Calculated properties

compound	space group	system	theory	remark	result
ZrCaSeO$_{6}$	P312, #149	-	BEEF-vdW	-	lowest zone-center optical phonon frequency (negative if imaginary) 66.66 cm-1
MoCaSrO$_{5}$	P1, #1	-	PET-OMat-S (machine-learned potential)	-	lowest zone-center optical phonon frequency (negative if imaginary) 115.5 cm-1
Hg3Pb2S2Te3	Cm	-	MACE-MPA-0 (machine-learned potential)	-	lowest zone-center optical phonon frequency (negative if imaginary) 15.34 cm-1
monoclinic CBr4	C2/c	at 6 GPa	HSE06+D3(BJ)	-	lowest zone-center optical phonon frequency (negative if imaginary) 27.20 cm-1
Cu$_{4}$Cl$_{2}$IBr	I$\bar{4}$, #82	-	GFN1-xTB (tight binding)	-	lowest zone-center optical phonon frequency (negative if imaginary) 66.08 cm-1
CrSbF6	R-3	-	SevenNet-l3i5 (machine-learned potential)	-	lowest zone-center optical phonon frequency (negative if imaginary) 85.38 cm-1
U3Os2NiAl3	P-62m	-	MACE-MPA-0 (machine-learned potential)	-	lowest zone-center optical phonon frequency (negative if imaginary) 54.45 cm-1
B$_{3}$N$_{2}$P	Fmm2, #42	-	GFN1-xTB (tight binding)	-	lowest zone-center optical phonon frequency (negative if imaginary) -180.6 cm-1
LiK$_{2}$Rb$_{3}$As$_{2}$	R$\bar{3}$m, #166	-	PBEsol	-	lowest zone-center optical phonon frequency (negative if imaginary) 38.16 cm-1
ScSbSe$_{3}$	-	ultrathin sheet, under an in-plane biaxial strain of +1.6%	PBEsol	-	lowest zone-center optical phonon frequency (negative if imaginary) 57.09 cm-1
CoIn3Ni4	P4/mmm	-	PET-OMat-S (machine-learned potential)	-	lowest zone-center optical phonon frequency (negative if imaginary) 69.06 cm-1
Cu$_{2}$PdIr$_{3}$	P4mm, #99	-	SevenNet-l3i5 (machine-learned potential)	-	lowest zone-center optical phonon frequency (negative if imaginary) 53.15 cm-1
PdK$_{4}$P$_{2}$	R$\bar{3}$m, #166	-	PET-OMat-S (machine-learned potential)	-	lowest zone-center optical phonon frequency (negative if imaginary) 60.15 cm-1
In$_{3}$CuAg$_{12}$	P4/mmm, #123	-	PET-OMAD-S (machine-learned potential)	-	lowest zone-center optical phonon frequency (negative if imaginary) 38.46 cm-1
C$_{6}$H$_{8}$B$_{2}$Se$_{4}$	P$\bar{1}$, #2	-	rVV10	-	lowest zone-center optical phonon frequency (negative if imaginary) 33.94 cm-1
Cd4Mg2SeTe5	Cm	-	PET-OMAD-S (machine-learned potential)	-	lowest zone-center optical phonon frequency (negative if imaginary) 28.71 cm-1
Ba2HfFeO6	Fm-3m	-	CHGNet 0.3.0 (machine-learned potential)	-	lowest zone-center optical phonon frequency (negative if imaginary) 93.16 cm-1
BiZnV	I4/mmm, #139	-	PET-MAD-S 1.6 (machine-learned potential)	-	lowest zone-center optical phonon frequency (negative if imaginary) 39.05 cm-1
Ti$_{3}$SiC	Cmcm, #63	-	SevenNet-l3i5 (machine-learned potential)	-	lowest zone-center optical phonon frequency (negative if imaginary) 148.9 cm-1
CdSr$_{2}$H$_{6}$	P$\bar{3}$m1, #164	-	LDA	-	lowest zone-center optical phonon frequency (negative if imaginary) -211.1 cm-1
Pb5SSe3Te	R3m	-	PET-OMat-S (machine-learned potential)	-	lowest zone-center optical phonon frequency (negative if imaginary) 18.49 cm-1
Al$_{6}$IrSm	P4/mmm, #123	-	SevenNet-0 (machine-learned potential)	not the ground state	lowest zone-center optical phonon frequency (negative if imaginary) 40.55 cm-1
Al$_{2}$PtPdSc$_{4}$	Pmm2, #25	-	PET-OMat-S (machine-learned potential)	-	lowest zone-center optical phonon frequency (negative if imaginary) 32.30 cm-1
Sc$_{2}$CdO$_{4}$	P$\bar{4}$2m, #111	-	PBEsol	-	lowest zone-center optical phonon frequency (negative if imaginary) 102.8 cm-1; average high-frequency dielectric constant 3.762; orientationally averaged refractive index in the long-wavelength limit 1.940; birefringence n$_{∥}$ − n$_{⊥}$ relative to the optic axis -0.099